binary-encounter-Bethe (BEB) theory on Hartree-Fock orbitals with an ωB97M-V threshold run on gaseous AlMe2(SH), name: dimethyl(sulfanyl)aluminium (remark: this method missed its lab check) finished: maximum total ionisation cross section by electron impact = 12.9 Å²
DD-r²SCAN run on α-aluminium oxide, Pt in an interstitial position, total magnetization (μB): 1 for q = -1, 0 for q = -2, metastable minimum for q = -2 (remark: one charge is never the lowest (negative U); such values missed their lab check) finished: luminescence band width at 0 K for capture of an electron by the defect with charge -1 = 0.56 eV, emission FWHM at 0 K for hole capture in charge state -2 = 0.59 eV
PBEsol on r²SCAN geometries run on Hf (hafnium metal) (space group P6_3/mmc), vacancy-mediated Bi diffusion, Hf-site substitutional–vacancy pair, vacancy also on the Hf site (remark: not checked against measurements) finished: migration barrier within the (001) plane = 0.86 eV, upper bound on the migration barrier for three-dimensional diffusion = 1.03 eV, highest transition-state energy among the impurity hops, referenced to the ground-state impurity–vacancy complex = 0.86 eV, binding energy of the solute–vacancy pair (positive values mean binding) = 0.32 eV
DFT (PBEsol) run on clean Ir(111), band of the antisymmetric deformation of CH3 bonded to Si (mixed with the antisymmetric deformation of CH3 bonded to N; umbrella of CH3 bonded to N; 5 modes per cell) at the reacting site after the step SiMe3* → SiMe2* + Me* (earlier: SiMe3(NMe2) dissociates at its bond to NMe2), cell covering 1.0 square nanometres (remark: not checked against measurements; the product may have lower forms) finished: out-of-plane IR intensity per cell = 0.9 km/mol
rev-vdW-DF2 run on reaction Ir(C2H4)2(Cp)* → Ir(cyclo[CCHCHCHCH])(C2H4)2* + H* on Si-terminated IrSi(011) (axes b < a < c) (remark: the barrier may be far too high, as the path may not begin at the reactant's lowest pose) finished: ZPVE correction to the forward barrier height = -0.15 eV
G0W0@ωB97X-D3(BJ)//ωB97X-D3(BJ) run on gaseous WOCl4(SMe2), name: tetrachloro(dimethyl sulfide)oxotungsten (remark: not checked against measurements) finished: ionisation energy of occupied level 19, counted from the highest, degenerate levels grouped = 20.5 eV, ionisation energy of occupied level 20, counted from the highest, degenerate levels grouped = 23.6 eV, ionisation energy of occupied level 21, counted from the highest, degenerate levels grouped = 24.7 eV, ionisation energy of occupied level 22, counted from the highest, degenerate levels grouped = 25.3 eV, ionisation energy of occupied level 23, counted from the highest, degenerate levels grouped = 25.9 eV, ionisation energy of occupied level 24, counted from the highest, degenerate levels grouped = 29.2 eV
r²SCAN with HSE06 band edges run on PbZrO3 (lead zirconium oxide) (space group Pbam), Pb-site Na, on the 4h site with 8 O neighbours at a mean 2.73 Å, elemental reservoirs (remark: not checked against measurements) finished: E_form (EF at midgap) = -1.20 eV, ground-state defect charge for EF − EV = Eg/2 = -1 e
HSE06 ΔSCF on r²SCAN+rVV10 geometries run on aminated (001) surface of monoclinic HfO2 with 3.8 bridging NH2 and 3.8 bridging OH groups per nm², O atom (bonded to H and C; donating an H bond to N, donating an H bond to O) of intact adsorbed acetylacetone (enol), adsorption density 0.95 nm⁻² (remark: its lab check passed, but had no case like this; the surface is metastable, as it has a lower form; at best metastable, as a reacted form is lower) finished: O 1s binding energy (referenced to the vacuum level of the adsorbate-free surface, calibrated to one measured line) = 538.65 eV, O 1s CLS relative to the substrate component = 3.95 eV
LAK on r²SCAN geometries run on amorphous In2O3, O atom (bonded to 4 In; 3.55 Å from the defect) at an O vacancy (charge 0; the missing O was bonded to 4 In; nearest metals In at 2.0 Å, In at 2.1 Å, In at 2.3 Å, In at 2.8 Å and In at 3.4 Å) (remark: such values missed their lab check; a learned potential made the glass; the structure isn't a minimum in HSE06; it may ionize in a larger cell) finished: nuclear quadrupole coupling constant C_Q of ¹⁷O = 0.86 MHz
DFT (PBEsol) run on Pd at the coincidence interface of Rh(111) with β-Si3N4(0001), one solute atom per 1.56 nm², matched at 25:3 surface cells, rotated by 30°, Si3N4 strained by 2% and 2% (remark: the same calculation in r2SCAN missed its lab check; an idealized interface, with no sites tried inside the Si3N4; the fracture surfaces are metastable) finished: Rice-Wang strengthening energy per solute atom (positive = strengthening, negative = embrittling), solute remaining on the Rh surface = 0.08 eV
HSE06 on r²SCAN geometries run on BP (boron monophosphide) (space group F-43m), P-site N in the core of the 30° P-core Shockley partial, Burgers vector 1/6⟨112⟩, line along ⟨110⟩, glide plane (111), core structure: glide set, with its core atoms paired along the line, one defect per 12.8 Å of line (remark: the same calculation in r2SCAN missed its lab check in Si; includes the potential of a charged line, which depends on the cell) finished: defect–dislocation interaction energy, attraction counted as positive, Fermi energy 0.16 eV above the valence band edge = 0.76 eV, defect–dislocation interaction energy, attraction counted as positive, Fermi energy 1.68 eV above the valence band edge = 2.20 eV
ωB97M-V/SMD//B3LYP-D4 run on bond-breaking attack by aqueous H2O2, whose O–O bond stays intact, on the Ti–O bond of the Ti-silicate model cluster Ti(OSiH3)2(OH)–OSiH3, extra explicit waters: 3, etchant: 1 M, path: new group binds to the metal first (remark: this method missed its lab check; the metal has fewer neighbors than in many solids, so may react far more easily than its film; the metal may hold too few waters; ωB97M-V's barriers on metals are below measured ones; forms with a further bridge, which can be much lower, were left out) finished: gas-phase electronic term ΔE‡_gas of the Gibbs energy of activation at 25 °C = -52.6 kJ/mol, ΔΔG‡_solv (continuum model, 25 °C) = 28.6 kJ/mol, ZPE correction to the activation free energy at 25 °C = 0.4 kJ/mol, thermal enthalpy correction to ΔG‡ (excluding ZPE) at 25 °C = -6.9 kJ/mol, entropic component of the activation free energy (−TΔS, 25 °C) = 75.3 kJ/mol
RPBE//r²SCAN+rVV10 run on clean Ge(001)-2×1, reaction AsH3(g) → AsH2* + H* (dissociative adsorption; AsH2 goes to the B atom and H to the Ge atom) at the two atoms of one dimer (bare Ge and bare B), 2.56 nm² cell (remark: not checked against measurements) finished: pre-reaction adsorption energy, negative when bound = -0.29 eV, energy of reaction, from isolated reactants to product = -0.89 eV, reaction energy at the most stable site found, from separated reactants to product = -1.35 eV
DFT (r2SCAN) run on a-InGaZnO4 cooled at a rate of 3 × 10¹² K/s, O atom (bonded to 1 In, 1 Ga and 2 Zn; 3.11 Å from the defect) at an O vacancy (charge +2; the missing O was bonded to 1 In, 1 Ga and 1 Zn; nearest metals In at 2.1 Å, Ga at 2.4 Å, Zn at 2.7 Å, Ga at 3.6 Å and Ga at 3.7 Å) (remark: such values missed their lab check; a learned potential made the glass; includes a lasting rearrangement of the glass) finished: nuclear quadrupole coupling constant C_Q of ¹⁷O = -2.62 MHz, asymmetry parameter of the nuclear quadrupole interaction = 0.69
LAK on r²SCAN geometries run on In-Zn-O in the amorphous phase (In:Zn at. ratio 1:1), O atom (bonded to 1 In and 3 Zn at 1.91 to 2.17 Å), pristine, quenched model 5 (remark: such values missed their lab check; a learned potential made the glass) finished: nuclear quadrupole coupling constant C_Q of ¹⁷O = 1.77 MHz
HSE06 on r²SCAN+rVV10 geometries run on polar orthorhombic (Pca21) HfO2 with La on 6.25% of the cation sites and Ta on 6.25% of the cation sites, (001) film at +2% biaxial strain, one quasi-random Hf28La2Ta2O64 cell, uniform polarization reversal with oxygen crossing the cation planes, through Pbcm (remark: not checked against measurements) finished: ferroelectric switching barrier = 201.2 meV per formula unit
r²SCAN+rVV10 run on polar Pca2₁ phase of ZrO2 with 6.25 cat.% Tm and compensating vacancies on 1.56% of O sites, fully relaxed, single Zr30Tm2O63 SQS (remark: not checked against measurements) finished: a = 5.278 angstrom, b-axis lattice constant = 5.074 angstrom, unit-cell edge c = 5.108 angstrom
DFT (r2SCAN) run on RhSi (space group Pnma), Ir migration by the vacancy mechanism, on Rh's site, paired with a vacancy of Rh, axes b < a < c, rich limits set by the pure elements or spontaneous vacancies, ignoring other compounds (remark: this method missed its lab check; diffusion in real samples may be far faster) finished: activation energy of diffusion with equilibrium vacancies, Rh-rich = 5.88 eV, activation energy of diffusion with equilibrium vacancies, Si-rich = 4.19 eV
RPBE-D3//r²SCAN+rVV10 run on SiMe3Cl adsorbed on fluorinated bixbyite Y2O3(111), with 9.3 F per nm², coverage 0.52 per nm², intact (remark: not checked against measurements; one of several forms of this termination; at best metastable, as a reacted form is lower in r2SCAN+rVV10) finished: adsorption energy E_ads (negative = exothermic) = -0.49 eV
r²SCAN on HSE06 geometries run on h-boron nitride, N antisite on the B site neighboring H in an interstitial position, at the measured lattice, charge -2, spin 1/2, about C1 symmetry, nucleus: N with 3 B at 1.42 to 1.53 Å, 2.49 Å from the atom with the most spin finished: CQ(¹⁴N) = -0.53 MHz, net unpaired spin inside the atomic Voronoi polyhedron = 0.019 electrons
hybrid DFT (HSE06) run on Hf_Si point defect near the HfO2/Si(001) interface, 0.4 Å deep in amorphous HfO2, measured from interface 2, the lower (001) face of Si, at a site with 2 O and 2 Si nearest neighbours (remark: one site in one model; one charge is only metastable; includes a wider rearrangement of the stack; not converged with the cell's size; this method missed its lab check) finished: ε_vert(+2→+1) − EV(Si) = 0.17 eV, lattice relaxation energy following the vertical +2 → +1 transition = 0.21 eV, ε_vert(+1→+2) − EV(Si) = -0.12 eV, lattice relaxation energy following the vertical +1 → +2 transition = 0.09 eV, ΔQ between the relaxed geometries of charge states +2 and +1 = 2.7 amu^½ Å
ωB97M-V/SMD//B3LYP-D4 run on the second transition state in the aqueous cleavage of the Si-F bond of Si(SiH3)3-F (a cluster model of silicon after a halogen's etch) by acid hydrolysis with H3O⁺, 4 further explicit waters, etchant at 1 mol/L, associative path; at this point: Si-F breaks and H transfer finished: Wiberg bond index (WBI) for the Si-F bond to the departing group = 0.14, charge of the central Si in Knizia's intrinsic atomic orbital scheme = 0.42 e, leaving F atom charge (IAO) = -0.60 e
HSE06 on r²SCAN geometries run on BAs (boron monoarsenide) (space group F-43m), beryllium interstitial at the B-core 30-degree Shockley partial, Burgers vector 1/6⟨112⟩, line along ⟨110⟩, glide plane (111), core structure: glide set, with its core atoms paired along the line, one defect per 13.5 Å of line (remark: the same calculation in r2SCAN missed its lab check in Si) finished: defect–dislocation interaction energy at EF = Eg/2 above the VBM, attraction counted as positive, charge 0 at the core and +2 in bulk = 2.58 eV, binding energy to the dislocation in charge state 0 (positive = attractive) = 3.63 eV
hybrid DFT (HSE06) run on 4H-carborundum, Si-site Os, 4H polytype, charge +1, spin 1/2, on the quasi-cubic site of Si, about Cs symmetry, nucleus: Si with 4 C at 1.88 to 1.90 Å, 3.15 Å from the atom with the most spin (remark: the isotropic part lacks core polarization) finished: ²⁹Si isotropic hyperfine coupling constant = 3.06 MHz, axial component b of the ²⁹Si hyperfine tensor (A∥ = a + 2b) = -0.36 MHz